Simulation summary

RPBE ΔSCF on r2SCAN+rVV10 geometries run on bare (111)-oriented copper surface, surface Cu atom (bonded to 9 Cu, and to B and Cl of the adsorbate; 0.1 Å above the adsorbate-free surface's top heavy atom; one of 3 alike) beside intact adsorbed BCl3, coverage 1.14 per nm² (remark: its lab check passed, but had no case like this) finished: copper 2p3/2 electron binding energy below the Fermi level after calibration against a single experimental peak = 932.79 eV, Cu 2p3/2 binding energy shift relative to the substrate peak = -0.02 eV